Calculated properties

formula; space group; case; theory; remark; result
amorphous Ga-Zn oxide (Ga:Zn = 5:1); -; "Ga atom (bonded to 4 O; 2.98 Å from the defect) at interstitial H (charge -1; as H on metal; nearest metals Ga at 1.5 Å, Zn at 2.2 Å, Ga at 2.7 Å, Ga at 3.0 Å and Ga at 3.3 Å)"; HSE06 on r2SCAN geometries; "such values missed their lab check; a learned potential made the glass; usually not the lowest form at this charge; includes a lasting rearrangement of the glass"; nuclear quadrupole coupling constant C_Q of ⁷¹Ga -18.1 MHz
MFM capacitor at V = 0 (film: Pca21 ZrO2 (001), both electrodes: W (110)); -; 8 cation planes thick, bcc W strained to fit the film, abrupt single-domain model, polarization counted from cubic fluorite, with 1/2 O removed for each outermost cation at its top interface, polarized away from the top interface, planes counted from the interface that the polarization points away from; r2SCAN+rVV10; not checked against measurements; "mean net Bader charge on the cations of cation layer 7 2.67 e; mean net Bader charge on the cations of cation layer 8 2.28 e"
HfO2(-111) (monoclinic, hydroxylated, terminal OH 2.3/nm², bridging OH 2.3/nm²); -; loss peak (mostly the O-H stretch of hydrogen-bonded OH bonded to two Hf) in the infrared difference spectrum (after less before, reacting groups only, field normal to the surface, 20 cm-1 line width) of the step O-H* + TaCl5 → O-TaCl4* + HCl, cell covering 1.3 square nanometres; r2SCAN+rVV10; "not checked against measurements; the product may have lower forms"; IR intensity loss per cell (equivalent single line of the same peak height) 110 km/mol
PtAl2; Fm-3m; B migration by the interstitial mechanism, at rest B takes a site of Pt and pushes that atom out; PBEsol on rescaled r2SCAN geometries; "not checked against measurements; the lowest interstitial has a host atom off its site, which may take a high barrier to reach; in the undisturbed crystal it would dissolve less, bind to vacancies much more strongly and perhaps move faster; reaching this path from the most stable site may cost more"; "Em (3D diffusion, without ZPE) 1.53 eV; migration energy Em for three-dimensional diffusion including r2SCAN ZPE 1.56 eV"
reaction of MoOCl4(g) with 4 Al(CH3)3(g) to give Mo(s), 4 Al(CH3)2Cl(g), CO(g) and 3 CH4(g); -; -; RPBE//rev-vdW-DF2; this method missed its lab check, putting depositions too far uphill; "ΔEel for the reaction -4.02 eV; ΔrG at 200 °C, pi = 1 bar for every gas -5.77 eV; ΔrG at 300 °C, pi = 1 bar for every gas -6.13 eV; ΔrG at 400 °C, pi = 1 bar for every gas -6.48 eV"
Al3InP4; #215; carbon atom occupying an aluminum lattice site, alloy with an ordered atomic arrangement; G₀W₀@r2SCAN + r2SCAN relaxation energies; "the host's gap may be too narrow; not converged with the cell's size; not checked against measurements"; "(+/0) donor level above the valence band 1.70 eV; (0/-) acceptor level above the valence band 1.93 eV"
gaseous WHEt5; -; name: pentaethylhydridotungsten; ωB97M-V//ωB97X-D3(BJ); -; "W 5d contribution to the orbital occupied by the extra electron in the rearranged anion 86 %; H 1s contribution to the orbital occupied by the extra electron in the rearranged anion 9 %; r_rms of the excess-electron orbital (rearranged anion) 1.6 Å"
the reaction NiCp(NO)* → Ni(NO)* + (Cp)* on Al/Ni-terminated NiAl(110) precovered with 6.4 CH3 per nm²; -; 0.94 nm² cell; RPBE//rev-vdW-DF2; "a lower path may have been missed; only an estimate, as no saddle converged"; ETS relative to the gas-phase reactant 2.31 eV